Simulation summary

[HSE06] rhombohedral Ir3RhS6 (space group R3): computed least direct gap = 2.01 eV, density = 8.96 g/cm³, energy above competing phases = 0 meV/atom
[strained cells' stresses (r2SCAN)] orthorhombic ordered HgAs1.5P0.5 (space group P2_12_12_1), temperature: 600, bands: hse06, carriers: holes, doping: 19: longitudinal modulus, as AMSET was given it = 83 GPa
[Boltzmann equation in PET-OMat, on a structure that the potential relaxed and DFT didn't] orthorhombic HfP2Ru2 (space group Pnma), temperature: 300: share of the lattice thermal conductivity that is tunnelling between modes at 300 K by the Boltzmann equation in a learned potential = 3.33 %, share of the heat-carrying phonons' scattering that is by four-phonon collisions at 300 K by the Boltzmann equation in a learned potential = 2.9 %, free path beyond which half of the heat is carried at 300 K by the Boltzmann equation in a learned potential = 59.5 nm, lattice thermal conductivity along a at 300 K by the Boltzmann equation in a learned potential = 6.48 W/(m K), lattice thermal conductivity along b at 300 K by the Boltzmann equation in a learned potential = 5.70 W/(m K), lattice thermal conductivity along c at 300 K by the Boltzmann equation in a learned potential = 5.19 W/(m K)
[r2SCAN+U] tetragonal Ag2As3BiNi2O12 (space group I4_1/acd) (remark: the magnetic order is undecided): magnetic moment = 0.20 μB per atom
[r2SCAN] hexagonal PdZn5 (space group P-62m): formation energy = -0.25 eV per atom
[r2SCAN] D1a Ni4W: phonon-limited resistivity at 300 K along the best direction = 18.78 μΩ cm, ratio of the highest to the lowest resistivity by direction = 1.76, phonon-limited resistivity at 77 K by Ziman's formula in r2SCAN = 3.06 μΩ cm, rise of the phonon-limited resistivity with temperature at 300 K in r2SCAN = 0.380 % per K, Drude lifetime of the electrons at 300 K in r2SCAN = 17.0 fs, plasma energy in r2SCAN = 3.31 eV
[r2SCAN+rVV10] orthorhombic Cd2IP (space group Pna2_1): formation energy = -0.35 eV per atom
[G₀W₀@r2SCAN (with r2SCAN's spin-orbit coupling added)] Zn2SiO4 (space group I-42d): computed least direct gap by G0W0 with spin-orbit coupling = 5.73 eV, computed excess of the least direct gap over the band gap by G0W0 with spin-orbit coupling = 0.12 eV